First-principles data

DFT-PBEsol predicts that ordered EuGa0.5Al1.5 (space group #166) (-1.5% biaxial strain in the (0001) plane) has a relative change in the (0001) interplanar spacing of 0.806 %.

DFT-PBEsol predicts that ordered Ga0.25Al0.75N (space group #156) (+3% biaxial strain in the (0001) plane) has a relative change in the (0001) interplanar spacing of -1.763 %.

DFT-r2SCAN predicts that MoRu9 (space group P-6m2) (-0.5% biaxial strain in the (0001) plane) has a relative change in the (0001) interplanar spacing of 0.290 %.

r2SCAN+D3(BJ) gives nevskite (BiSe) (space group #164) (-0.5% biaxial strain in the (0001) plane) a relative change in the (0001) interplanar spacing of 0.659 %.

PBE+D3(BJ) predicts that In3Ga5Te3Se5 (space group #156) (+1.5% biaxial strain in the (0001) plane) has a relative change in the (0001) interplanar spacing of -1.190 %.

DFT-PBEsol gives lithium tantalum niobium oxide (Li2TaNbO6) (space group #146) (-1% biaxial strain in the (0001) plane) a relative change in the (0001) interplanar spacing of 0.629 %.

DFT-PBE gives In2Al2P3As (space group #160) (-2.4% biaxial strain in the (0001) plane) a relative change in the (0001) interplanar spacing of 1.319 %.

DFT-PBEsol predicts that TiSiC2 (space group #160) (+2% biaxial strain in the (0001) plane) has a relative change in the (0001) interplanar spacing of -1.103 %.

PBE+D3(BJ) gives beta-GaSe (space group #194) (-1.2% biaxial strain in the (0001) plane) a relative change in the (0001) interplanar spacing of 0.640 %.

DFT-r2SCAN predicts that wurtzite BP (space group P63mc) (+1% biaxial strain in the (0001) plane) has a relative change in the (0001) interplanar spacing of -0.076 %.

DFT-PBE predicts that vanadium tungsten nitride (VW4N5) (space group #187) (-0.75% biaxial strain in the (0001) plane) has a relative change in the (0001) interplanar spacing of 0.510 %.

DFT-PBE predicts that ilmenite TiFeO3 (-1.2% biaxial strain in the (0001) plane) has a relative change in the (0001) interplanar spacing of 1.172 %.

DFT-PBEsol predicts that Ga6PN5 (space group #157) (+1% biaxial strain in the (0001) plane) has a relative change in the (0001) interplanar spacing of -0.477 %.

DFT-PBEsol gives magnesium indium gallium oxide (Mg2InGa3O8) (space group #166) (-1.6% biaxial strain in the (0001) plane) a relative change in the (0001) interplanar spacing of 1.019 %.

DFT-PBEsol gives calcium magnesium antimonide (CaMg2Sb2) (space group #164) (-1.5% biaxial strain in the (0001) plane) a relative change in the (0001) interplanar spacing of 1.006 %.

DFT-PBE predicts that InGaAl4Sb6 (space group P3m1) (-0.8% biaxial strain in the (0001) plane) has a relative change in the (0001) interplanar spacing of 0.417 %.